Task: estimate the r²SCAN result for trigonal Pt-Ni compound Pt₇Ni₂ in P3̄1m, trigonal (at 5 GPa).
Answer: calculated band gap 0.00 eV

Task: estimate the GGA-PBEsol result for trigonal strontium ruthenium oxide SrRu₂O₆ in P3̄1m, trigonal (-3% biaxial strain in the (0001) plane).
Answer: energy relative to the unstrained cell 18.16 meV/atom and mean in-plane stress, positive in tension -6.872 GPa

Task: estimate the rev-vdW-DF2 result for Sr3BaS4 in Pm-3m.
Answer: bulk modulus 49 GPa

Q: What does PET-MAD-S 1.6 (machine-learned potential) give for cubic potassium calcium zinc fluoride K₂CaZnF₆ in Fm3̄m, cubic?
A: The bulk modulus is 66 GPa.

Task: estimate the RPA@r2SCAN result for monoclinic lithium vanadium fluoride LiVF₆ in C2/m, monoclinic.
Answer: formation energy -2.77 eV per atom

Q: What does optB86b-vdW+U give for cubic Ge₆SiO₈ in F4̄3m, cubic (remark: doubtful)?
A: The hole mass (harmonic mean over directions) is 4.151 m_e.

Q: What does GGA-PBEsol give for tetragonal GaB₄P₄Sb in I4̄, tetragonal?
A: The transverse speed of sound in a polycrystal is 5.136 km/s and the elastic Debye temperature is 697.1 K.

Q: What does DFT-LDA give for tetragonal Hf-Rh-Ni compound Hf₂RhNi in P4/mmm, tetragonal?
A: The density of states within about 0.2 eV of the Fermi level is 0.971 states/eV per atom.